## La-doped m-ZrO₂ (P21/c), 6.25 cat% La, with 1.56% compensating O vacancies, clamped to the polar phase's (001) plane at +1% biaxial strain, in its own lowest orientation, one quasi-random Zr30La2O63 cell
r2SCAN+rVV10 results
effective coordination number of lanthanum: 6.2
mean bond length at La sites: 2.373 angstrom
effective coordination number of zirconium: 6.6
mean bond length at Zr sites: 2.150 angstrom
effective coordination number of oxygen: 3.4
mean bond length at O sites: 2.155 angstrom

## reaction cyclo[CH(CH(CH3)2)CH2CH2CH(CH3)CH2CH2]* → cyclo[C(CH(CH3)2)CH2CH2CH(CH3)CH2CH2]* + H* on Ru(10-11)
rev-vdW-DF2 results
remark: this method missed its lab check; a lower path, on which other bonds change too, may exist
activation energy (E_a) relative to the adsorbed reactant state: 1.28 eV
apparent activation energy relative to the gas-phase reactant: 0.04 eV

## In-Ga-Zn oxide (amorphous, 2:3:1 metal atomic ratio), O atom (bonded to 3 In and 1 Zn at 1.98 to 2.22 Å), defect-free, quenched sample 2
HSE06 on r2SCAN geometries results
remark: such values missed their lab check; a learned potential made the glass
¹⁷O C_Q: 1.51 MHz

## reactant complex of the gas-phase abstraction Pt(CH3)2(cod) + H → Pt(CH2)(CH3)(cod) + H2, doublet; cod: 1,5-cyclooctadiene
PBE0-D3(BJ)//ωB97X-D3(BJ) results
remark: not checked against measurements
H − H(separated reactants) at 298 K: -92.3 kJ/mol

## amorphous gallium-zinc oxide (2:1 Ga:Zn), Zn atom (neighbours O at 1.87, 1.91, 2.08 and 2.10 Å; nearest metal Ga at 2.68 Å; 2.24 Å from the defect) at interstitial H (charge +1; as a hydroxyl; nearest metals Zn at 2.2 Å, Zn at 2.4 Å, Zn at 2.5 Å, Ga at 2.7 Å and Zn at 2.9 Å)
r2SCAN ΔSCF results
remark: not checked against measurements; a learned potential made the glass; without the cell's charged background, about 0.2 eV higher per unit of positive charge
XPS chemical shift ΔE_b of the Zn 2p level relative to its mean in the defect-free film: 0.54 eV

## silver (Ag) (Fm-3m), point defect In_Ag
DFT (r2SCAN) results
remark: the same calculation in PBEsol missed its lab check
relaxation volume: 4.1 Å³
strain derivative of the formation energy under tensile biaxial strain in the (111) plane: -29 meV/%
dE_f/dε (uniaxial stress ∥ [100], tensile ε > 0): -4 meV/%

## C₂H₂ adsorbed on the mixed aluminum/nickel-terminated (110) face of NiAl already carrying 12.8 aluminum adatoms per square nanometer, 0.94 nm² cell
optB88-vdW//rev-vdW-DF2 results
remark: the same calculation in rev-vdW-DF2 missed its lab check on clean surfaces
energy of adsorption (negative = exothermic): -1.92 eV
change in adsorption energy relative to the clean surface (positive = weaker binding): 0.15 eV

## amorphous InGaZnO4 (cooled at 270 K/ps), Zn atom (bonded to 4 O; 2.27 Å from the defect) at an O vacancy (charge +2; the missing O was bonded to 1 In and 2 Zn; nearest metals Zn at 1.9 Å, Zn at 2.3 Å, In at 2.4 Å, Zn at 3.3 Å and In at 3.3 Å)
HSE06 on r2SCAN geometries results
remark: such values missed their lab check; a learned potential made the glass
⁶⁷Zn NQCC (C_Q): -43.8 MHz

## bare W(100), one impact of a neutral 15 eV He atom, incident along the normal, on a line that passes 0.55 Å from W at the top and 1.49 Å from W 1.5 Å below the top, slab at 0 K, depths below the host's highest atom, negative above it
r2SCAN molecular dynamics results
remark: one trajectory, not a mean
ΔE_pot(t = 74.6 fs): 0.64 eV

## gas-phase reaction LaCp2Cl → LaCp2 + Cl
a collision-limit estimate on ωB97M(2)//PBE0-D3(BJ) results
remark: not checked against measurements
log10 of the upper-bound first-order rate constant (s⁻¹) in the high-pressure limit at 200 °C: -42.3
log10 of the upper-bound first-order rate constant (s⁻¹) in the high-pressure limit at 300 °C: -32.2
log10 of the upper-bound first-order rate constant (s⁻¹) in the high-pressure limit at 400 °C: -25.1

## Si(100)-(2×1), with one Cl on each dimer atom, etch step (*Si)SiCl3 + HCl(g) → *SiH + SiCl4(g) (HCl breaking the last Si-Si back bond; once the site has reacted with 2 Cl2; Ge in place of one of the site's Si neighbours), 1.18 nm² cell
HSE06-D3(BJ)//r2SCAN+rVV10 results
remark: not checked against measurements; includes the strain of a crowded layer
initial-state adsorption energy E_ads (negative values indicate binding): -0.23 eV

## the second transition state in the aqueous cleavage of the Ge-Ge bond of GeH2(GeH3)-GeH3 (a cluster model of germanium) by OH⁻ with N(CH3)4⁺, 3 further explicit waters, etchant at 1 mol/L, its parts already together, direct path with no adduct; at this point: H transfer
ωB97M-V/SMD//B3LYP-D4 results
charge of the central Ge in Knizia's intrinsic atomic orbital scheme: 0.67 e
leaving-germanium IAO charge: -0.05 e